First-principles data

We ran HSE06 on the (10-10) surface of MoNiAs (space group P-62m) (10.3 Å film) (remark: doubtful: it includes the strain energy of another functional's geometry) and found that its surface energy γ is 1.95 J m-2.

We ran HSE06 on a neutral Ni-site vacancy in RbNiBr3 (rubidium nickel bromide) (space group P6_3/mmc, no. 194) (30-atom cell) (remark: not the ground state) and found that its computed width of the largest electronic gap close to E_F is 2.681 eV, its computed energy gap between occupied and unoccupied states is 0.084 eV, its total magnetic moment per cell is 8 Bohr magnetons and its largest atomic spin magnetic moment is 1.620 Bohr magnetons.

We ran r2SCAN on a Co dopant on a Ni site (next to 11 Ni and 1 Ta) in Ta-Ni compound TaNi8 (space group I4/mmm, no. 139) (1 in 24) and found that its near-Fermi-level density of states (DOS, window half-width ≈ 0.4 eV) is 0.893 states/eV per atom, its spin polarization near E_F is -53.53 %, its total magnetic moment per cell is 8.769 Bohr magnetons and its largest atomic spin magnetic moment is 1.854 Bohr magnetons.

When LaNiAgSi2 (lanthanum nickel silver silicide) (space group P4/nmm, no. 129) is calculated with r2SCAN+rVV10, the E_form is -0.66 eV/atom.

When Al substituting for Mg (site 1 of 2) in Mg2La (space group P63/mmc) (1 in 24) is calculated with r2SCAN, the energy of substitution is -0.44 eV.

When Hf2ZrNbS8 (hafnium zirconium niobium sulfide) (space group P3m1, no. 156) is calculated with HSE06+D3(BJ), the near-Fermi-level density of states (DOS, window half-width ≈ 0.4 eV) is 0.165 states/eV per atom.

When Sc2Zr2O7 (space group C2/m) is calculated with LDA, the computed energy band gap is 4.29 eV.

We ran r2SCAN on the Ca-Au-Sn compound Ca5Au2Sn (space group Fmmm, no. 69) and found that its lattice parameter a is 11.23 Å, its lattice parameter b is 11.24 Å and its unit-cell edge length c is 14.77 Å.

We ran r2SCAN on a Ta dopant on a Hf site in Zn2HfO4 (zinc hafnium oxide) (space group Pbam, no. 55) (1 in 4) (remark: doubtful: two programs disagree under PBEsol) and found that its energy of substitution is 3.28 eV.

We ran PBEsol on body-centered cubic Mo and found that its near-Fermi-level density of states (DOS, window half-width ≈ 0.4 eV) is 0.679 states/eV per atom.

When the (010) face of CdHg4SSe4 (space group Imm2, no. 44) (4.3 Å film) is calculated with HSE06, the computed energy band gap is 1.95 eV.

When In2Ga5Sb7 (indium gallium antimonide) (space group P1, no. 1) is calculated with PBEsol, the lattice parameter a is 6.235 Å, the lattice parameter b is 7.632 Å and the unit-cell edge length c is 9.831 Å.